Simulation summary

Ta5Ni [#12]; DFT (r2SCAN); free-carrier plasma frequency: 4.75 eV; root-mean-square Fermi velocity: 4.33 ×10⁵ m/s; figure of merit ρ_0λ: 10.3 ×10⁻¹⁶ Ω m²; minimum unscreened plasma frequency: 3.63 eV; ħω_p (max): 5.31 eV; ρλ product along the best axis: 8.25 ×10⁻¹⁶ Ω m²
ScCoNiGa [F-43m]; DFT (r2SCAN); free-carrier plasma frequency: 3.94 eV; root-mean-square Fermi velocity: 4.80 ×10⁵ m/s; figure of merit ρ_0λ: 15.7 ×10⁻¹⁶ Ω m²
Pd7Te [Fm-3m]; DFT (r2SCAN); free-carrier plasma frequency: 2.69 eV; root-mean-square Fermi velocity: 1.77 ×10⁵ m/s; figure of merit ρ_0λ: 13.7 ×10⁻¹⁶ Ω m²
CaCu6Al6 [#71]; DFT (r2SCAN); free-carrier plasma frequency: 5.10 eV; root-mean-square Fermi velocity: 7.21 ×10⁵ m/s; figure of merit ρ_0λ: 14.3 ×10⁻¹⁶ Ω m²; minimum unscreened plasma frequency: 4.65 eV; ħω_p (max): 5.84 eV; ρλ product along the best axis: 11.3 ×10⁻¹⁶ Ω m²